Simulation summary

Within HSE06 + spin-orbit coupling, InP/Cd0.625Mg0.375S on InP(110) (remark: this method failed a lab check: barrier for electrons) is found to have a ΔEc (Cd₀.₆₂₅Mg₀.₃₇₅S relative to InP) of 0.0851 eV.
YScO₃(100) (Pnma) with a NaMgF₃(001) (Pnma) overlayer was studied in r2SCAN+rVV10 with HSE06 band edges, where its ΔEv (NaMgF₃ relative to YScO₃) equals -3.67 eV and its ΔEc (NaMgF₃ relative to YScO₃) equals -0.365 eV.
Within dielectric-dependent PBE0, a B₀.₈Al₀.₂O₁.₅/GaN gate stack (remark: a learned potential made the glass) is found to have a calculated insulator band gap of 9.32 eV.
InSeS (P2₁/c) was studied in HSE, where its calculated band-gap energy equals 2.1 eV.
Within HSE06 with r2SCAN's spin-orbit shift, MoSeS/MoSTe bilayer is found to have a calculated band gap Eg of MoSTe of 1.49 eV and a calculated band gap Eg of MoSeS of 1.94 eV.
Ti₅Si₃(101̄0) (P6₃/mcm) on GeTe(112̄0) (R3m) was studied in r2SCAN+rVV10, where its shortest interatomic distance across the interface equals 2.37 Å and its potential step due to the interface dipole equals -0.994 eV.
an amorphous SiO₂/HfO₂ gate stack with 50% Bi–50% Ce oxide dipole layer was studied in r²SCAN (remark: a learned potential made the glass), where its Vth change equals -0.582 V, its thickness increase equals 3.08 Å and its energy per cation with respect to the bulk crystalline oxide equals 0.076 eV.
Within HSE06 + spin-orbit coupling, an In₀.₂₅Ga₀.₇₅As₀.₈₁₂₅P₀.₁₈₇₅/AlₓGa₁₋ₓAs (x = 0.375) heterostructure on GaAs(001) is found to have a ΔEc (Al₀.₃₇₅Ga₀.₆₂₅As relative to In₀.₂₅Ga₀.₇₅As₀.₈₁₂₅P₀.₁₈₇₅) of 0.439 eV, a ΔEv (In₀.₂₅Ga₀.₇₅As₀.₈₁₂₅P₀.₁₈₇₅ relative to Al₀.₃₇₅Ga₀.₆₂₅As) of 0.208 eV, a calculated band gap Eg of In₀.₂₅Ga₀.₇₅As₀.₈₁₂₅P₀.₁₈₇₅ of 1.17 eV and a calculated band gap Eg of Al₀.₃₇₅Ga₀.₆₂₅As of 1.81 eV.
Within r2SCAN+rVV10, a film of V(110) on Hf-terminated SrHfO₃(010) (remark: this method failed a lab check: a work of adhesion's change between two substrates) is found to have a reversible work per unit area to separate the interface into two free surfaces of 2.04 J/m2, a Wad (capped at 2γ_metal) of 2.04 J/m2 and a contact angle (CA) of 108 °.
Within r2SCAN+rVV10, Pd₃Sn(100) (Pm3̄m) on SrO(100) (Fm3̄m) (remark: this method failed a lab check: work of separation) is found to have a work per unit area to separate the interface into two free surfaces of 1.17 J/m2.
Within r2SCAN+rVV10 with HSE06 band edges, P42/mnm RuO2(101) on P21/c SrNb2O6(101) (remark: this method failed a lab check: a barrier's change between two metals on one substrate) is found to have an n-type barrier height of 1.45 eV and a p-type barrier height of 3.06 eV.
MgBr₂(0001) (P3̄m1) on CsICl₂(123̄2) (R3̄m) was studied in r2SCAN+rVV10, where its work per unit area to separate the interface into two free surfaces equals 0.126 J/m2, its shortest interatomic distance across the interface equals 3.52 Å and its potential step due to the interface dipole equals -0.0553 eV.